Computed values

At the band alignment in G0W0 (on r2SCAN's bands) level, the (1 0 0) pyrite-type CdSe₂ surface shows a G0W0 ionization potential of 5.75 eV and an electron affinity from one-shot GW of 4.13 eV.